When VMo3Ga2C2 [P3m1, No. 156] is calculated with r2SCAN, the mean V Bader volume is 9.5 Å³, the mean Mo Bader volume is 13.7 Å³, the mean Ga Bader volume is 16.6 Å³ and the mean C Bader volume is 9.5 Å³.

We ran r2SCAN+rVV10 on TlSnAsF6 [P3, No. 143] and found that its valence-band separation E_v1 − E_v2 is 1.42 eV.